We ran HISS on a C dangling bond (backed by three C, a C on a Si site of the top layer) with B in place of the C near the interface of SiO2 on the polar faces of 4H-SiC (model 4) (d = 1.1 Å into 4H-SiC, interface 1: SiO2/Si-face 4H-SiC(0001)) (remark: one site in one model; shallow levels aren't counted) and found that its thermodynamically stable charge state over the entire 4H-SiC band gap is 0.00 e.